Computed values

BEEF-vdW on rescaled rev-vdW-DF2 geometries run on stepped Ir(211) with one Ir atom at a depth of 4.6 Å replaced by Pt (remark: the same calculation in rev-vdW-DF2 missed its lab check on pure metals) finished: substitution energy of Pt for Ir relative to bulk Pt and bulk Ir = 0.29 eV